MnVSe3 (P21/m), +2.25% biaxial strain in the (001) plane, other dimensions held by PBEsol+DMFT => theoretical energy band gap 0.00 eV
orthorhombic ordered Hf0.75Zr0.25O2 (#38), (001) in-plane biaxial strain of +1% by optB88-vdW => theoretical energy band gap 4.25 eV